Computed values

compound & case & functional & remark & isotropic ²⁷Al HFCC [MHz] & b(²⁷Al) = (A_∥ − A_iso)/2 [MHz] \\
\hline
alpha-Al2O3 & beryllium replacing aluminum, charge +2, spin 3/2, about C3 symmetry, nucleus: Al with 6 O at 1.83 to 2.00 Å, 1.9 Å from the atom with the most spin, mean of 3 alike & PBEsol on HSE06 geometries & the isotropic part lacks core polarization & -6.54 & 0.35 \\
wurtzite AlN & magnesium replacing aluminum paired with hafnium replacing aluminum, charge +1, spin 1/2, about Cs symmetry, nucleus: Al with 4 N at 1.87 to 1.91 Å, 1.91 Å from the atom with the most spin, mean of 2 alike & r²SCAN on HSE06 geometries & the isotropic part lacks core polarization & -22.5 & 0.68 \\